Crystal; Space group; System; Theory; d_NN(Ge–B) at q = 0 [angstrom]; Displacement of Ge from the lattice site in charge state 0 [angstrom]; d_NN(Ge–B) at q = -2 [angstrom]; Displacement of Ge from the lattice site in charge state -2 [angstrom]
B4C; Cm; Ge on C's site, on the 2a site with 6 B neighbours at a mean 1.74 Å; DD-RSH-CAM; 1.85; 0.22; 1.90; 0.33